Computed values

Formula; System; Functional; Zero-point correction to the activation barrier (from the adsorbed state) [eV]; Zero-point correction to the transition-state energy (relative to the separated reactants) [eV]; Zero-point correction to the adsorption energy before reaction [eV]; Zero-point correction to the reaction energy (from the separated reactants to the product) [eV]
Si(100)-(2×1):H,OH in which every dimer carries one OH and one H and every OH sits on the same side of the row; etch step (*Si)2(*SiH)Si(OH) + HBr(g) → (*Si)2SiBr(OH) + *SiH2 (HBr breaking the Si-Si dimer bond), lateral cell area of 1.18 nm²; r2SCAN+rVV10; -0.06; -0.01; 0.05; 0.08